Computed values

B3LYP-D4/C-PCM with 12 explicit outer waters predicts that [MnO3(OH)]− in water (tetrahedral, doublet) (remark: a relaxation didn't converge) has a mean bond length from Mn to oxo of 1.609 Å, a mean bond length from Mn to hydroxide of 1.756 Å, a mean number of hydrogen bonds donated to the outer waters of 1 and a mean number of hydrogen bonds accepted from the outer waters of 5.